First-principles data

compound; method; remark; log10 of the forward rate constant in site⁻¹ s⁻¹ at 200 °C and unit coverages; log10 of the forward rate constant in site⁻¹ s⁻¹ at 300 °C and unit coverages; log10 of the forward rate constant in site⁻¹ s⁻¹ at 400 °C and unit coverages; 300 °C reverse rate constant per site at unit coverages, log10(k/s⁻¹)
the reaction BCl* + H* → HCl* + B* on Mo(110); harmonic transition-state theory on optB88-vdW//rev-vdW-DF2; "the same calculation in rev-vdW-DF2 missed its lab check on barriers; probably too high; only an estimate, as no saddle converged"; -6.9; -3.1; -0.4; 11.8
*CH₂C(C)CH + *O → *CH₂C(C)C + *OH on Ru(0001); harmonic transition-state theory on RPBE//rev-vdW-DF2; -; -5.8; -2.4; 0.0; 5.6